Crystal & Space group & System & Functional & Result \\
\hline
1T-iridium ditelluride & - & - & vdW-DF-cx & E$_{form}$ -0.2 eV/atom \\
Dy3 Pr2 Si4 & P2$_{1}$/c & (100) facet & r2SCAN meta-GGA & E$_{vac}$ − E$_{F}$ 4.3 eV \\